Calculated properties

formula  symmetry  method  ΔH_f [eV per atom]
Ba2ZrPoO6  Fm-3m  DFT-r2SCAN  -2.75